Ti2AlN (space group P63/mmc), Hf on Ti's site | RPBE on r2SCAN geometries (remark: not checked against measurements) | solution energy of Hf relative to bulk Hf and bulk Ti: 0.46 eV
OsAl (space group Pm-3m), V on Al's site | optB86b-vdW on r2SCAN geometries (remark: not checked against measurements) | solution energy of V relative to bulk V and bulk Al: -0.36 eV
ScAl (space group Pm$\bar{3}$m), Nb substituting for Sc (Nb$_{Sc}$) | PBEsol on r2SCAN geometries (remark: not checked against measurements) | solution energy of Nb relative to bulk Nb and bulk Sc: 1.11 eV
extra Rh atom in OSG (SiCOH) in which one quarter of the bridges are CH$_{2}$, charge state +2, E$_{F}$ at midgap, averaged over the lowest-energy site of each cell | PBEsol on r2SCAN geometries (remark: not checked against measurements; the glass is a bond-switching model) | heat of solution relative to bulk Rh: 7.20 eV | solution energy referenced to the isolated Rh atom: 0.53 eV
TiB$_{2}$ (space group P6/mmm), Pt interstitial (Pt$_{i}$) | r2SCAN meta-GGA (remark: not checked against measurements; may not be converged with the cell's size; it pushes an atom of B off its site) | dissolution energy of Pt, referenced to bulk Pt: 9.70 eV
La_i in amorphous Ta$_{50}$N$_{32}$O$_{18}$, largest-void insertion with ionic relaxation, mean of the per-site values | r2SCAN meta-GGA (remark: not checked against measurements; a learned potential made the glass; the glass settled further at some sites) | heat of solution relative to bulk La: -2.35 eV
Rh_i in amorphous Ta$_{2}$N, largest-void insertion with ionic relaxation, mean of the per-site values | r2SCAN meta-GGA (remark: not checked against measurements; a learned potential made the glass; an estimate, as the glass settled further at some sites) | heat of solution relative to bulk Rh: -0.59 eV
Nb4N3 (space group I4/mmm), Ca on Nb's site, the lowest of the inequivalent sites, rich limits set by the pure elements or spontaneous vacancies, ignoring other compounds | PBEsol on r2SCAN geometries (remark: not checked against measurements) | Ca impurity formation energy in the Nb-rich limit, referenced to bulk Ca: 0.55 eV | Ca impurity formation energy in the N-rich limit, referenced to bulk Ca: -1.49 eV
Ta$_{4}$N$_{5}$ (space group I4/m), Cd substituting for Ta (Cd$_{Ta}$), element-rich limits at μ$_{i}$ = μ$_{i}$(pure element) or where a vacancy formation energy reaches zero, other compounds neglected | optB86b-vdW on r2SCAN geometries (remark: not checked against measurements) | Cd impurity formation energy in the Ta-rich limit, referenced to bulk Cd: 4.97 eV | Cd impurity formation energy in the N-rich limit, referenced to bulk Cd: 2.42 eV
IrSi (space group Pnma), Ta on Si's site, rich limits set by the pure elements or spontaneous vacancies, ignoring other compounds | r2SCAN meta-GGA (remark: not checked against measurements) | Ta impurity formation energy in the Ir-rich limit, referenced to bulk Ta: -0.27 eV | Ta impurity formation energy in the Si-rich limit, referenced to bulk Ta: 1.19 eV
a-As$_{2}$Se$_{3}$, one CH4 molecule, lowest-energy interstitial site of one cell, centre 2.72 Å from the nearest pristine host atom, shortest contact with the host H···Se 3.02 Å | r2SCAN on r2SCAN+rVV10 geometries (remark: not checked against measurements; a learned potential made the glass) | energy of solution from the gas phase (negative if energetically favourable): 0.02 eV
CoSi (space group P2$_{1}$3), B bound to the Co vacancy, B neighbouring 3 Co and 4 Si, vacancy creation included, B dissolved from rhombohedral α-B, Co removed to its elemental phase | r2SCAN meta-GGA (remark: not checked against measurements) | solution energy E$_{sol}$ excluding zero-point energy: 3.78 eV